crystal & system & method & remark & result \\
\hline
organosilica glass (SiCOH) with Si:CH3 = 3:2 (model composition Si$_{27}$C$_{18}$O$_{45}$H$_{54}$) & one CO2 molecule, at rest in the deepest energy well of a single cell, centered 2.6 Å from the closest atom of the undisturbed matrix, with a closest contact of 2.51 Å between O and H & r2SCAN+rVV10 & the glass is a bond-switching model & harmonic wavenumber of the guest with the glass held still (7th highest mode) 90 cm-1; harmonic wavenumber of the guest with the glass held still (8th highest mode) 80 cm-1; harmonic wavenumber of the guest with the glass held still (9th highest mode) 60 cm-1 \\
Si$_{40}$C$_{44}$H$_{60}$ model of a-SiC:H at 42 at% H & one NO molecule, at rest in the deepest energy well of a single cell, centered 2.39 Å from the closest atom of the undisturbed matrix, with a closest contact of 2.42 Å between O and H & r2SCAN+rVV10 & the glass is a bond-switching model; the search can miss sites where the gas takes an electron or reacts & harmonic wavenumber of the guest with the glass held still (highest mode) 1890 cm-1; harmonic wavenumber of the guest with the glass held still (2nd highest mode) 190 cm-1; harmonic wavenumber of the guest with the glass held still (3rd highest mode) 160 cm-1; harmonic wavenumber of the guest with the glass held still (4th highest mode) 140 cm-1; harmonic wavenumber of the guest with the glass held still (5th highest mode) 80 cm-1; harmonic wavenumber of the guest with the glass held still (6th highest mode) 60 cm-1 \\